First-principles data

compound	space group	system	method	ionization potential (IP) [eV]
LaH<sub>2</sub>F	P6/mmm, #191	(11-20) face, 4.1 Å thin film	PBEsol	4.82
Sb<sub>2</sub>Te<sub>3</sub>	R-3m, #166	nanosheet, 1L nanosheet	r2SCAN+rVV10	5.04